formula  symmetry  functional  remark  B/G  longitudinal sound velocity v$_L$ [km s⁻¹]  transverse speed of sound [km s⁻¹]  mean sound speed [km s⁻¹]  T$_D$ [K]  κ$_{min}$ [W/(m K)]
orthorhombic Ni$_2$PSn  Pnma  r²SCAN  metallic, and in good metals electrons carry most of the heat  2.30  5.37  2.82  3.15  385  1.0
tetragonal AgPd$_6$Zr  P4/mmm  r²SCAN  metallic, and in good metals electrons carry most of the heat  3.13  4.64  2.20  2.47  293  0.80
CaPdP  I41md  r²SCAN  metallic, and in good metals electrons carry most of the heat  2.54  5.31  2.70  3.02  334  0.82
tetragonal AgAl$_2$Sc$_2$  P4/mbm  r²SCAN  metallic, and in good metals electrons carry most of the heat  1.70  5.93  3.41  3.78  418  0.98
GdTl  P4/mmm  r²SCAN  metallic, and in good metals electrons carry most of the heat  2.49  2.83  1.45  1.62  160  0.35
hexagonal S$_4$V$_3$  P6$_3$/m  r²SCAN  -  1.22  5.77  3.61  3.97  448  1.0
Cu8Zn2Ga  C2/m  r²SCAN  metallic, and in good metals electrons carry most of the heat  3.28  4.82  2.25  2.53  328  0.99
Ag2(SO4)F  C2  r2SCAN+rVV10  metallic, and in good metals electrons carry most of the heat  2.85  4.21  2.06  2.31  297  0.86
rhombohedral Ag$_2$GaInLa$_4$  R-3m  r²SCAN  metallic, and in good metals electrons carry most of the heat  3.58  3.21  1.45  1.63  159  0.36
tetragonal Au$_4$Sb  I4/m  r²SCAN  metallic, and in good metals electrons carry most of the heat  15.5  2.90  0.71  0.81  90  0.34
tetragonal In$_3$TaTi$_4$  I4/mmm  r²SCAN  metallic, and in good metals electrons carry most of the heat  2.35  4.82  2.51  2.81  317  0.79
monoclinic CdMg$_2$O$_3$  Cc  r²SCAN  -  3.11  6.18  2.93  3.30  416  1.2
tetragonal AlAu$_4$Ca$_2$Zn$_3$  P-4m2  r²SCAN  metallic, and in good metals electrons carry most of the heat  7.89  3.18  1.05  1.19  131  0.40
monoclinic C$_5$H$_6$CoO$_4$  P2/c  r2SCAN+rVV10  -  2.02  3.79  2.07  2.31  329  1.0
tetragonal Cu$_3$FePd$_4$  P4/mmm  r²SCAN  metallic, and in good metals electrons carry most of the heat  3.38  4.85  2.23  2.52  316  0.92
La2AgMnSe5  Cmcm  r²SCAN  metallic, and in good metals electrons carry most of the heat  2.81  3.93  1.93  2.16  223  0.52